Computed values

| compound | space group | system | theory | remark | result |
|---|---|---|---|---|---|
| hydroxylated alpha-phase Al₂O₃ (0001) with 15.3 × 10¹⁴ bridging OH groups per cm² | - | C atom (in a molecule with no bond to the surface; bonded to 3 H and C; one of 12 alike) of intact adsorbed Hf(OtBu)4, θ = 0.73 nm⁻² | PBEsol ΔSCF on r2SCAN+rVV10 geometries | not checked against measurements | core-level C 1s binding-energy shift (relative to C bonded to 3 H and C in gaseous Hf(OtBu)4) -0.85 eV |
| SiH₄ on the (211) surface of rhodium precovered with 5.6 chlorine atoms per nm² | - | slab area 1.07 × 10⁻¹⁴ cm² per cell | r2SCAN+rVV10//rev-vdW-DF2 | the same calculation in rev-vdW-DF2 missed its lab check on clean surfaces; an adsorbed state may be short-lived; only a state on top of the layer, and a chemisorbed one may have been missed; it may split as it lands; the slab's lower magnetic state isn't used | adsorption energy (negative values indicate binding) -0.21 eV |
| layered hexagonal phase of ZnS with a cadmium cation fraction of 16.7%, constrained to stay flat | - | σ = 0, single SQS configuration, Zn₄₀Cd₈S₄₈ | DFT (r2SCAN) | not checked against measurements | lattice constant a 4.005 angstrom; c-axis lattice parameter 5.961 angstrom |
| amorphous Ga-Zn oxide (Ga:Zn = 1:5) | - | O atom (bonded to 1 Ga and 2 Zn; 1.59 Å from the defect) at interstitial H (charge -1; as a hydroxyl; nearest metals Zn at 2.4 Å, Ga at 2.4 Å, Zn at 2.5 Å, Zn at 2.7 Å and Zn at 2.7 Å) | DFT (r2SCAN) | not checked against measurements; a learned potential made the glass; metals trap two of the electrons, and in HSE06 such forms are almost never as stable as charge +1; includes a lasting rearrangement of the glass; without the cell's charged background, about 0.2 eV higher per unit of positive charge; with the core hole its sign may differ | O 1s XPS binding energy shift (initial-state approximation) referenced to the mean of all O sites in the defect-free film -0.06 eV; O 1s binding energy shift in the initial-state approximation, relative to the same atom without the defect 0.20 eV |
| Al₃Ir | P6₃/mmc, No. 194 | unsupported nanowire of diameter 0.56 nm with its axis along [101̄0], made, wire stoichiometry Al₉Ir₃, 12 atoms in the 1D unit cell, temperature 300 K, axial current flow | RPBE on rescaled r2SCAN geometries | not checked against measurements; partly reconstructed from the ideal cut | ballistic conductance at E − E_F = -0.2 eV 0.997 G₀; ballistic conductance at E − E_F = -0.1 eV 0.887 G₀; ballistic conductance at E − E_F = +0.1 eV 0.789 G₀; ballistic conductance at E − E_F = +0.2 eV 0.645 G₀ |
| a-InZnO (In:Zn = 1:1) | - | O atom (bonded to 1 In and 3 Zn; 2.96 Å from the defect) at an O vacancy (charge 0; the missing O was bonded to 4 In; nearest metals In at 1.4 Å, In at 2.0 Å, In at 2.4 Å, In at 2.5 Å and Zn at 3.3 Å) | DFT (r2SCAN) | such values missed their lab check; a learned potential made the glass | C_Q (e²qQ/h) of ¹⁷O -1.96 MHz; EFG asymmetry parameter η 0.78 |
| hcp Ru (112̄3)[11̄00] symmetric tilt grain boundary containing Sn | - | solute at the most compressed Ru site of the GB, 1 atom per 0.83 nm² | DFT (r2SCAN) | this method missed its lab check | solute segregation energy, referenced to a substitutional site in bulk Ru (negative values favour segregation) -0.06 eV |
| tetragonal tin(II) oxide | - | N_O–F_O center, q = 0 | DFT (r2SCAN) | such values missed their lab check, which had only other elements | Sn 3d ΔBE (initial state, defective minus perfect crystal, 2-atom average at 1.9 Å from the defect center) -0.06 eV; Sn 3d ΔBE (initial state, defective minus perfect crystal, 2-atom average at 3.2 Å from the defect center) -0.19 eV; Sn 3d ΔBE (initial state, defective minus perfect crystal, 2-atom average at 3.3 Å from the defect center) 0.22 eV |
| a-InGaO (In:Ga = 1:1) | - | Ga atom (bonded to 4 O at 1.85 to 1.90 Å) (the higher in coupling of 2 such), quenched sample no. 7, free of defects | DFT (r2SCAN) | such values missed their lab check; a learned potential made the glass | ⁷¹Ga quadrupole coupling C_Q (eQV_zz/h) 15.4 MHz; EFG asymmetry parameter η 0.32 |
| monoclinic zirconium(IV) oxide | - | Y_Zr–F_O center, charge -1, spin 1/2, on the O site with 3 Zr at a mean 2.09 Å, about C1 symmetry, nucleus: Zr with 7 O at 2.06 to 2.25 Å, 3.4 Å from the atom with the most spin | r2SCAN on HSE06 geometries | - | N↑ − N↓ in the atom's Voronoi cell 0.039 electrons |
| amorphous HfO2 between Ti3AlC(001) electrodes | - | Al atom (bonded to 1 O at 1.90 Å and 7 Ti at 2.61 to 3.11 Å; 3.2 Å from the defect's centre; in the electrode's outer plane) at Al on Hf's site (2.9 Å into the amorphous HfO2 from the electrode's outer plane) in a stack | PBEsol ΔSCF on r2SCAN geometries | atoms' shifts narrowly missed their lab check; one small model of the interface; includes a wider rearrangement of the stack; the stack's own moments are left out | Al 2p CEBE (zero at E_F, scale calibrated to one measured line) 72.78 eV |
| disilicon dinitride oxide | - | recoil event initiated on the nitrogen sublattice, sinoite structure, c < b < a, PKA bonded to 3 Si, 200-atom supercell, 0 K, recoil along [-0.82 0.89 1], 38° from the direction to a bonded neighbor, impact parameter 1.0 Å with the O atom 2.5 Å ahead, single trajectory, PKA energy 20.6 eV | DFT (r2SCAN) | not checked against measurements | stored energy of the relaxed damage 10.49 eV |